DFT results

We ran DFT (PBEsol) on MgRuCoSi (F-43m) and found that its room-temperature resistivity is 6.1 μΩ·cm.
When HfTiW6 (Cmmm) is calculated with DFT (PBEsol), the room-temperature resistivity is 8.8 μΩ·cm.
When NbTi3Si4 (Pm) is calculated with DFT (PBEsol), the room-temperature resistivity is 31.4 μΩ·cm.
When Ru2GaAl (Fm-3m) (on the lattice of Co2GaAl) is calculated with DFT (PBEsol), the room-temperature resistivity is 5.1 μΩ·cm.